DFT results

Within PBEsol, the (11-20) surface plane of UPt (No. 166) (film 4.3 angstroms in thickness) (remark: doubtful) is found to have a density of states within about 0.2 eV of the Fermi level of 2.130 states/eV per atom and a largest spin moment on one atom of 1.966 μB.
Within HISS, the (001) surface plane of Ag4SnSe5 (No. 87) (film 5.5 angstroms in thickness) is found to have a density of states within about 0.2 eV of the Fermi level of 0.276 states/eV per atom.